DFT results

formula; symmetry; system; method; remark; result
monoclinic In8P6AsSb; #6; neutral native indium interstitial, 32 atoms per supercell; DFT-PBEsol; -; calculated HOMO-LUMO energy gap ΔE_HL 0.000 eV
In3Ga3Al2As8; R3m; neutral As vacancy (site 4 of 8), 64-atom cell; DFT-PBEsol; -; calculated HOMO-LUMO energy gap ΔE_HL 0.000 eV
monoclinic KH3Cu2Se2O10; #12; neutral copper-site vacancy, 36 atoms per supercell; DFT-HSE06; -; "calculated HOMO-LUMO energy gap ΔE_HL 1.480 eV; net spin magnetisation per cell 1 Bohr magnetons; largest single-site spin moment (m_max) 0.793 Bohr magnetons"
trigonal Ga12In12PN19As4; #156; -; DFT-HSE06; -; calculated HOMO-LUMO energy gap ΔE_HL 0.000 eV
tetragonal copper indium telluride; #122; nickel substitutional on indium, 1-in-8 replacement; DFT-r2SCAN; doubtful: the moment doesn't fit the electron count, so bands are partly filled on this k-mesh; calculated HOMO-LUMO energy gap ΔE_HL 0.000 eV
tetragonal silver indium sulfide; -; gallium substitutional on silver, 1-in-8 replacement; r²SCANh; -; calculated HOMO-LUMO energy gap ΔE_HL 0.509 eV
β-mercury sulfide; -; phosphorus substitutional on sulfur, 1-in-16 replacement; DFT-r2SCAN; -; calculated HOMO-LUMO energy gap ΔE_HL 0.000 eV
CuBiMo2O8; P1; neutral Bi-on-Mo antisite (5-fold site), 36-atom cell; DFT-HSE06; -; "calculated HOMO-LUMO energy gap ΔE_HL 2.238 eV; net spin magnetisation per cell 1 Bohr magnetons; largest single-site spin moment (m_max) 0.749 Bohr magnetons"
cubic rhodium trifluoride; #227; neutral fluorine-site vacancy, 32 atoms per supercell; r²SCAN+D3(BJ); doubtful; calculated HOMO-LUMO energy gap ΔE_HL 0.135 eV
orthorhombic Hg2Cd2SeTe3; #38; sulfur substitutional on tellurium (site 2 of 2), 1-in-12 replacement; PBEsol+D3; -; calculated HOMO-LUMO energy gap ΔE_HL 0.000 eV
CdHg3Te4; P-4m2; Au substituting for Hg (site 2 of 2), 1 in 12; DFT-PBEsol; -; calculated HOMO-LUMO energy gap ΔE_HL 0.000 eV
trigonal TiHf4S10; #164; niobium substitutional on titanium, 1-in-4 replacement; vdW-DF2; -; calculated HOMO-LUMO energy gap ΔE_HL 0.000 eV
rhombohedral GeAs2Te4; #166; vanadium substitutional on tellurium (3-fold site), 1-in-16 replacement; LAK; doubtful: the moment doesn't fit the electron count, so bands are partly filled on this k-mesh; calculated HOMO-LUMO energy gap ΔE_HL 0.000 eV
triclinic Cd10SSe5Te4; #1; arsenic substitutional on tellurium (site 1 of 4), 1-in-8 replacement; BEEF-vdW; doubtful: the moment doesn't fit the electron count, so bands are partly filled on this k-mesh; calculated HOMO-LUMO energy gap ΔE_HL 0.000 eV
monoclinic Sn3Si5; #6; neutral silicon-site vacancy (site 5 of 5), 32 atoms per supercell; DFT-r2SCAN; -; calculated HOMO-LUMO energy gap ΔE_HL 0.000 eV
trigonal ZnMgO2; #156; aluminum substitutional on zinc (site 1 of 3), with 16.7% aluminum; MS2; -; calculated HOMO-LUMO energy gap ΔE_HL 0.000 eV
TlCuMnSe2; I-4m2; Al substituting for Mn, 1 in 5; DFT (LDA); not the ground state; calculated HOMO-LUMO energy gap ΔE_HL 0.000 eV
orthorhombic Ga3InAs2Sb2; #35; -; r²SCAN+SOC; -; calculated HOMO-LUMO energy gap ΔE_HL 0.019 eV
Sn3Ge5Se5Te3; Pm; neutral Ge vacancy (site 1 of 5), 32-atom cell; DFT-HSE06; -; calculated HOMO-LUMO energy gap ΔE_HL 0.000 eV
trigonal Ga6In6PN9As2; #156; dopants on mutually distant sites; DFT-HSE06; -; calculated HOMO-LUMO energy gap ΔE_HL 0.000 eV
monoclinic VMgSiO5; #9; neutral silicon-on-vanadium antisite, 32 atoms per supercell; r²SCANh; -; "calculated HOMO-LUMO energy gap ΔE_HL 2.238 eV; net spin magnetisation per cell 3 Bohr magnetons; largest single-site spin moment (m_max) 0.842 Bohr magnetons"
B20 CoSi; P213; Al substituting for Co, 12.5% Al; DFT-HSE06; -; calculated HOMO-LUMO energy gap ΔE_HL 0.000 eV
orthorhombic Ga7PAs2Sb4; #44; neutral gallium-site vacancy (site 6 of 7), 28 atoms per supercell; DFT-PBEsol; -; calculated HOMO-LUMO energy gap ΔE_HL 0.000 eV
ZrHfS2Te2; -; neutral sulfur-site vacancy in a sheet, 36 atoms per supercell; DFT-PBEsol; -; calculated HOMO-LUMO energy gap ΔE_HL 0.000 eV
orthorhombic ZnHgCd2Te4; #38; -; optB86b-vdW; -; calculated HOMO-LUMO energy gap ΔE_HL 0.178 eV
monoclinic Hg2PCl2; #12; copper substitutional on mercury (next to 1 Cl and 1 P), 1-in-12 replacement; DFT-HSE06; -; "calculated HOMO-LUMO energy gap ΔE_HL 1.517 eV; net spin magnetisation per cell 1 Bohr magnetons; largest single-site spin moment (m_max) 0.602 Bohr magnetons"
monoclinic Pb7Se3Te4; #8; bismuth substitutional on lead (site 2 of 7), 1-in-21 replacement; DFT (LDA); -; calculated HOMO-LUMO energy gap ΔE_HL 0.000 eV
C40 chromium disilicide; -; zinc substitutional on silicon, 1-in-18 replacement; BEEF-vdW; doubtful: the moment doesn't fit the electron count, so bands are partly filled on this k-mesh; calculated HOMO-LUMO energy gap ΔE_HL 0.000 eV
tetragonal Cu2BeSiTe4; #121; -; DFT-PBEsol; -; calculated HOMO-LUMO energy gap ΔE_HL 0.042 eV
β-indium monoselenide; -; iridium substitutional on indium, 1-in-16 replacement; rVV10; -; calculated HOMO-LUMO energy gap ΔE_HL 0.000 eV
triclinic W2CuCaO8; #2; neutral hydrogen in an interstitial position, 36 atoms per supercell; HSEsol; -; "calculated HOMO-LUMO energy gap ΔE_HL 0.448 eV; net spin magnetisation per cell 2 Bohr magnetons; largest single-site spin moment (m_max) 0.743 Bohr magnetons"
SnGe13; R3m; -; GFN1-xTB (tight binding); -; calculated HOMO-LUMO energy gap ΔE_HL 0.000 eV